r²SCAN with semicore states predicts that a Ga atom (bonded to 4 O at 1.80 to 2.02 Å) in a-In–Ga–Zn–O with cation ratio In:Ga:Zn = 2:3:1 (melt-quench model no. 6, without defects) (remark: such values missed their lab check; a learned potential made the glass) has a quadrupole coupling C_Q of ⁷¹Ga of 37.5 MHz.
HSE06 on r²SCAN geometries gives a Ga atom (bonded to 5 O; 4.00 Å from the defect) at interstitial H (charge -1; as H on metal; nearest metals Ga at 1.6 Å, Ga at 2.1 Å, In at 2.9 Å, Ga at 3.0 Å and Ga at 3.0 Å) in amorphous InGaO_x (In/Ga = 1/5) (remark: such values missed their lab check; a learned potential made the glass; usually not the lowest form at this charge) a quadrupole coupling C_Q of ⁷¹Ga of -24.8 MHz.